Simulation summary

With HSE06, we obtain for Ba2PdO2Cl2 in I4/mmm a calculated lowest direct bandgap of 1.51 eV.

Calculations on Sr(OH)2·H2O in Pmc21 with HSE06 yield a calculated lowest direct bandgap of 6.36 eV.

With r2SCAN, we obtain for gold(III) phosphate in C2/c a calculated lowest direct bandgap of 2.23 eV.

When AlN (P63mc) is measured, the band gap is 6.2 eV (wurtzite, 300 K, direct) and the density is 3.26 g/cm³ (wurtzite, 300 K). With HSEsol, we obtain for w-aluminum nitride a calculated lowest direct bandgap of 5.68 eV, a ρ of 3.32 g/cm^3 and an energy above the lowest-energy combination of other phases of -1594 meV atom⁻¹.